Computed values

* CH2CC adspecies on the Si termination of NbSi2(10-12): rev-vdW-DF2 Bader charge on the adsorbate (net) -2.56 e, ΔWF on adsorption, 1.53 nm² per adsorbate -0.19 eV, wavenumber of the stiffest harmonic adsorbate mode 3007 cm⁻¹
* otherwise H-terminated Si(111), reaction SiH3CH3(g) → SiH3* + CH3* (dissociative adsorption) at two neighbouring top atoms (bare Si and bare Si), lateral cell area of 1.15 nm²: transition-state theory on HSE06-D3(BJ)//r²SCAN+rVV10 (remark: r2SCAN+rVV10 missed its lab check on barriers) log k (base 10, s⁻¹) referenced to the adsorbed state, T = 800 °C 7.4, log k (base 10, s⁻¹) referenced to the adsorbed state, T = 1000 °C 8.1
* hexagonal titanium(II) sulfide (space group P-6m2, #187), at the r2SCAN equilibrium geometry: LAK ⟨vF⟩ 3.14 ×10⁵ m/s
* the gas-phase dissociation B(NMe2) → B + NMe2: PBE0-D3(BJ)//ωB97X-D3(BJ) (remark: not checked against measurements) BDE(0 K) 5.10 eV
* a shorted capacitor of tetragonal (P4mm) KNbO3 (001) between NbO2-ended SrNbO3(001) electrodes, 17 cation planes thick, ending in KO, cubic perovskite SrNbO3 strained to fit the film, abrupt single-domain model, polarity named as it started, planes counted from the interface that the polarization points away from: r²SCAN+rVV10 (remark: not checked against measurements; the film lost most of its polarization as it relaxed) mean cation Bader charge q_Bader in cation plane 1 0.83 e, mean cation Bader charge q_Bader in cation plane 2 2.80 e, mean cation Bader charge q_Bader in cation plane 3 0.83 e, mean cation Bader charge q_Bader in cation plane 4 2.83 e, mean cation Bader charge q_Bader in cation plane 5 0.83 e, mean cation Bader charge q_Bader in cation plane 6 2.83 e
* hexagonal ruthenium metal (space group P63/mmc, #194), vacancy-mediated jump of one Pd solute atom into an adjacent vacant Ru site, jump vector (0.33, 0.67, 0.5) in fractional coordinates, jump length 2.64 Å: LAK + a wind-force scattering model (remark: the same calculation in r2SCAN missed its lab check; the calculated sign isn't robust; its sign is often wrong in transition metals) electron-wind coefficient K = Z*_wind ρ for current along the jump (negative for a push along the electron flow) 11 μΩ·cm
* otherwise H-covered Si(001)-2×1, with its top two layers of Ge, reaction Cl* + H* → HCl(g) (recombinative desorption) at neighbouring atoms of two dimers in one row (Ge-Cl and Ge-H), lateral cell area of 2.36 nm²: transition-state theory on r²SCAN+rVV10 (remark: this method missed its lab check on barriers; the products lie above the transition state; the saddle may be that of another motion) base-10 logarithm of the barrier-crossing rate constant in s⁻¹ at 400 °C -1.1, base-10 logarithm of the barrier-crossing rate constant in s⁻¹ at 600 °C 2.5, base-10 logarithm of the barrier-crossing rate constant in s⁻¹ at 800 °C 4.7, base-10 logarithm of the barrier-crossing rate constant in s⁻¹ at 1000 °C 6.3
* low quartz (silicon dioxide), boron incorporated on the silicon sublattice complexed with fluorine incorporated on the oxygen sublattice, charge 0, C1 symmetry, atom: the defect's B, with 3 O as neighbours: r2SCAN on-site force constant along the stiffest axis (all other atoms fixed) 51.5 eV/Å², self-force constant along the middle principal axis with the rest of the lattice frozen 49.6 eV/Å², lowest eigenvalue of the single-atom Hessian (all other atoms frozen) 13.2 eV/Å²
* Cl substituting for Al at the coincidence interface of Al3Sc(111) with two sheets of graphene, interfacial area of 0.87 nm² per solute, 3:16 surface-cell matching, rotated 30°, strains of 1.8% and 1.8% applied to the graphene: RPBE+D4 (remark: the same calculation in r2SCAN missed its lab check; an idealized interface, with no sites tried inside the graphene) Rice-Wang embrittlement energy per solute atom, signed negative for embrittlers and positive for cohesion enhancers, solute ending up on the Al3Sc fracture surface -0.58 eV
* cubic niobium metal (space group Im-3m, #229), antimony on a niobium site at a coherent twin boundary (CTB) on (112), translated along the interface relative to the ideal geometry: r2SCAN Bader charge on Sb at the site closest to the fault plane -1.08 e, nearest-neighbor distance of Sb on the site nearest the fault plane 2.884 Å, Bader charge on Sb in the bulk-like region far from the fault -1.08 e, distance between Sb and its closest neighboring atom, far from the fault 2.929 Å, relaxation volume at a bulk-like site far from the fault plane 2.4 Å^3
* aqueous conversion of [Al(C3H2O4)(H2O)4]⁺ (octahedral, singlet, ligand bound by 2 carboxyl O) to [Al(C3H3O4)(OH)(H2O)4]⁺ (octahedral, singlet, ligand bound by 1 carboxyl O, protonated at carboxyl O), balanced by liquid water; ligand, in any protonation state: malonate: PBE0-D3(BJ)/SMD//B3LYP-D4 with no outer waters (remark: not checked against measurements) Gibbs energy change under standard-state conditions at 25 °C 35.1 kJ mol⁻¹
* wurtzite AlN with Ca on 8.33% of the cation sites and O on 8.33% of the anion sites, stress-free, one quasi-random Al44Ca4N44O4 cell: r2SCAN static dielectric constant perpendicular to c at fixed strain 8.00, c-axis static dielectric constant, strain-clamped 9.79
* monoclinic hafnium dioxide, carbon incorporated on the oxygen sublattice complexed with carbon incorporated on the oxygen sublattice, charge state 0, at two O sites coordinated by 4 Hf at 2.14–2.25 Å and 3 Hf at 2.04–2.14 Å, respectively: r2SCAN (remark: such values missed their lab check, which had only other elements; the frozen core may make Hf's shifts 10 to 20% too large) Hf 4f core-electron binding energy shift ΔCEBE referenced to defect-free bulk (initial-state model, mean of 2 atoms at a distance of 2.0 Å from the defect centre) -1.00 eV, initial-state ΔBE(Hf 4f) vs. defect-free crystal (single atom at r = 2.7 Å from defect center) 0.18 eV, hafnium 4f initial-state core-level shift (CLS) in binding energy with respect to the pristine crystal, for the one atom with the lower value among 2 inequivalent types 3.1 Å from the center of the defect 0.22 eV, Hf 4f BE(defective) − BE(pristine), initial state only, single atom, higher-valued of 2 kinds of site at 3.1 Å from the defect centre 0.36 eV
* Se-site H in free-standing GaSe single layer: r²SCAN+rVV10 (remark: such values missed their lab check) (0/+) charge transition level above the VBM 1.11 eV, (0/+) charge transition level below the CBM 1.48 eV, absolute (+1/0) transition level (vacuum level = 0) -4.97 eV, (-/0) charge transition level above the VBM 1.37 eV, (-/0) charge transition level below the CBM 1.22 eV, absolute (0/-1) transition level (vacuum level = 0) -4.71 eV
* wurtzite Al0.67Sc0.33N with 8.33% Y on the cation sublattice, (0001) film with εxx = εyy = +2% in the film plane, one Al28Sc16Y4N48 SQS supercell, all dipoles reversed together via the layered hexagonal structure: HSE06 on r²SCAN+rVV10 geometries theoretical band gap (at the transition state) 2.22 eV
* the reaction WO(C2H4)Cl3* → WOCl3* + C2H4* on W(110): harmonic transition-state theory on r²SCAN+rVV10//rev-vdW-DF2 (remark: the same calculation in rev-vdW-DF2 missed its lab check on barriers; the barrier may be far too high, as the path may not begin at the reactant's lowest pose; only an estimate, as no saddle converged) log10 of the reverse reaction rate per site in s⁻¹ at unit coverages and 300 °C -6.6
* simple cubic elemental antimony, at the r2SCAN equilibrium geometry: HSE06 + Boltzmann transport with a constant mean free path (remark: not checked against measurements; without dispersion, so weakly bound layers or chains may lie too far apart; the lattice has imaginary phonons at 295 K in one or more functionals) orbital MR (B ⊥ I, Bλ = 100 T nm, three-axis average) 0.93 %, orbital MR (B ⊥ I, Bλ = 1000 T nm, three-axis average) 24 %, orbital Δρ∥/ρ0 averaged over three axes at Bℓ = 100 T·nm 0.17 %, orbital Δρ∥/ρ0 averaged over three axes at Bℓ = 1000 T·nm 4.2 %
* AlHI2 adsorbate on the Al/Co-terminated CoAl(110) facet: detailed balance with unit sticking on rev-vdW-DF2 (remark: this method missed its lab check on binding energies; an adsorbate has partly split; some starts fell apart, so it may be short-lived) common logarithm of the desorption rate coefficient k_des in s⁻¹ at 200 °C -18.8, common logarithm of the desorption rate coefficient k_des in s⁻¹ at 300 °C -12.5, common logarithm of the desorption rate coefficient k_des in s⁻¹ at 400 °C -8.2
* reaction between H3PO4 and Si(OH)3(OSiF3) in aqueous solution giving Si(OH)3(OP(O)(OH)2) and SiF3(OH), pure water as a continuum only, non-dissociated solutes at 1 mol/L: PBE0-D3(BJ)/SMD//B3LYP-D4 (remark: checked against only a few measurements) free energy of reaction ΔGr (T = 25 °C) 6.8 kJ mol⁻¹
* gaseous MnCl(CO)3, name: tricarbonylchloromanganese: r²SCAN-D4//ωB97X-D3(BJ) (remark: not checked against measurements; the double hybrid and the other functionals disagree) vertical IP 9.39 eV, first VDE of the corresponding monoanion 2.52 eV
* freestanding (001)-oriented film of θ-phase Al2O3 (C2/m, 6 cation layers thick), indexed using lattice parameters 11.8, 2.9 and 5.6 Å, 2×1 simulation cell, 5 H2O per 34 Å² added to each of the two surfaces: r²SCAN+rVV10 (remark: not checked against measurements) mean d(M–OH) for surface OH bonded to 2 cations 1.85 Å, mean QTAIM charge of surface OH with 2 nearest-neighbour cations -0.86 e, average Bader charge q of non-cation-bound H2O at the surface 0.00 e
* clean (111) surface of rhodium, C atom (bonded to 3 H and N; one of 2 alike) of intact adsorbed SiMe3(NMe2), surface concentration Γ = 1.01 nm⁻²: RPBE ΔSCF on r²SCAN+rVV10 geometries (remark: not checked against measurements) C 1s binding energy plus the adsorbate-free surface's work function, minus the 1s binding energy of C bonded to 3 H and one N in gas-phase Me3SiNMe2 -0.77 eV
* InGaZnO4 (amorphous, quench rate = 3 K/ps), Zn atom (bonded to 4 O; 3.21 Å from the defect) at interstitial H (charge -1; as H on metal; nearest metals Zn at 1.7 Å, In at 2.0 Å, Ga at 2.4 Å, Zn at 3.0 Å and Ga at 3.1 Å): LAK on r²SCAN geometries (remark: such values missed their lab check; a learned potential made the glass; usually not the lowest form at this charge) ⁶⁷Zn quadrupolar coupling constant C_Q 12.6 MHz
* In-Ga-Zn oxide (amorphous, 1:3:2 metal atomic ratio), Zn atom (neighbours O at 1.92, 1.94 and 2.21 Å; H at 1.65 Å; nearest metal Zn at 2.93 Å; 1.65 Å from the defect) at an O vacancy holding one H (charge 0; as H on metal; the missing O was bonded to 1 In, 1 Ga and 1 Zn; nearest metals Zn at 1.9 Å, In at 2.2 Å, Ga at 2.9 Å, Zn at 3.3 Å and Zn at 3.7 Å): LAK on r²SCAN geometries (remark: a learned potential made the glass; this form is never the stable one in HSE06) s-orbital spin population in the atom's PAW sphere 0.015 electrons, p-orbital spin population in the atom's PAW sphere 0.016 electrons, d spin density integrated over the atom's PAW sphere 0.004 electrons
* wurtzite Al0.75Sc0.25N with 8.33% Ga on the cation sublattice, (0001) layer biaxially strained by +2%, one quasi-random Al32Sc12Ga4N48 structure, one polar domain: r2SCAN (remark: not checked against measurements) piezoelectric tensor element e33 2.64 C/m2, piezoelectric tensor element e31 -0.59 C/m2, piezoelectric tensor element e15 -0.13 C/m2, effective thin-film piezoelectric coefficient e31,f -2.11 C/m2
* gaseous RhFCl2, name: dichlorofluororhodium: CCSD(T)//ωB97X-D3(BJ) (remark: not checked against measurements; a ground state's spin is unsure) adiabatic ionisation energy 10.46 eV, adiabatic electron affinity 3.88 eV, first VDE of the corresponding monoanion 4.71 eV
* adsorbed SiHBr on Si-terminated tetragonal MoSi2(112): rev-vdW-DF2 Bader charge on the adsorbate (net) 0.00 e, ΔWF on adsorption, 1.24 nm² per adsorbate 0.23 eV, wavenumber of the stiffest harmonic adsorbate mode 2117 cm⁻¹
* cementite-type Pd3P: RPBE//rev-vdW-DF2 (remark: not checked against measurements; counts from a falsely ferromagnetic state of an element) harmonic Gibbs free energy of formation at 200 °C from solid Pd and black phosphorus -0.502 eV atom⁻¹, harmonic Gibbs free energy of formation at 300 °C from solid Pd and black phosphorus -0.505 eV atom⁻¹, harmonic Gibbs free energy of formation at 400 °C from solid Pd and black phosphorus -0.508 eV atom⁻¹
* the reaction CH3CH(CH3)NH* → CH3CH(CH3)N* + H* on Al-terminated θ-CuAl2(001): rev-vdW-DF2 dTS(N-H), breaking bond 1.56 Å, modulus of the imaginary harmonic frequency of the transition structure on a rigid slab 1209 cm⁻¹, Q_ads^TS (Bader, net) -1.70 e, ZPVE correction to the forward barrier height -0.21 eV
* β-trisilicon tetranitride, magnesium incorporated on the silicon sublattice, q = 0, S = 1, approx. Cs point group: PBEsol on HSE06 geometries net unpaired spin on all magnesium atoms combined 0.00 electrons, net unpaired spin on all nitrogen atoms combined 1.99 electrons, net unpaired spin on all silicon atoms combined 0.01 electrons
* perovskite SrTiO3 with 1 Sc for Ti and 1 Nb for Ti in 4 formula units, lowest arrangement found, stress-free, space group P1, pseudocubic axes a ≤ b ≤ c: PBEsol (remark: the same calculation in r2SCAN+rVV10 missed its lab check; functionals disagree on how polar it is; the cell is polar, so this may be a frozen ferroelectric's response; omits the quantum motion that keeps real SrTiO3 non-polar) frequency of the a-polarised soft phonon 112 cm⁻¹, soft TO mode frequency for E ∥ b 31 cm⁻¹, soft-mode frequency along the c axis 50 cm⁻¹, soft-mode share of the a-axis lattice permittivity 0.10, proportion of the ionic dielectric response along b arising from the soft phonon 0.12, relative contribution of the soft mode to the lattice dielectric constant along c 0.16
* Ta2N (space group P-31m), interstitial Cl, most stable site, Cl taken from Cl2 gas: PBEsol on rescaled r²SCAN geometries (remark: not checked against measurements; the lowest interstitial has a host atom off its site, which may take a high barrier to reach) solution energy E_sol excluding zero-point energy 4.92 eV, energy of solution corrected for zero-point vibrations using r2SCAN frequencies 4.96 eV